HfAu5 (Cmmm), (010) facet, 6.0 Å film by HISS → calculated energy gap 0.00 eV
Sc4ZrNi2Bi (Fmmm) by HSE12 → N(E) within ~0.4 eV of EF 0.480 states/eV per atom
La7Pt2Te2 (Imm2), Sr_La defect (3-fold site), 1 in 21 by vdW-DF3-opt2 (remark: doubtful: it includes the strain energy of another functional's geometry) → substitution energy 0.18 eV
CoAg (P3m1), (11-20) facet, 5.4 Å film by r²SCAN → calculated energy gap 0.00 eV